HSE06-D3(BJ)//r²SCAN+rVV10 with a ωB97M-V cluster correction run on α-cristobalite SiO₂(101) at a hydroxyl coverage of 4.9 nm⁻² (one OH per silanol Si), reaction Zn-O-H* + SiH(NMe2)3 → Zn-O-SiH(NMe2)2* + HNMe2 (next cycle's ligand exchange; following O-H* + ZnMe2 → O-ZnMe* + CH4 and then O-ZnMe* + H2O → O-Zn(OH)* + CH4; the grafted Zn is bonded to one O and one OH of the surface), periodic cell with a 1.63 nm² cross section (remark: not checked against measurements; the reference surface relaxed to a lower form) finished: overall reaction energy ΔE (isolated reactants → isolated products) = -0.71 eV
r²SCAN run on amorphous gallium-zinc oxide (1:5 Ga:Zn), Zn atom (bonded to 4 O; 3.47 Å from the defect) at an O vacancy holding one H (charge +1; as H on metal; the missing O was bonded to 1 Ga and 3 Zn; nearest metals Zn at 1.9 Å, Ga at 2.0 Å, Zn at 2.0 Å, Zn at 2.4 Å and Zn at 3.1 Å) (remark: such values missed their lab check; a learned potential made the glass; the sign means little, as η is near 1) finished: ⁶⁷Zn NQCC (C_Q) = -30.0 MHz, asymmetry parameter η of the electric field gradient tensor = 0.95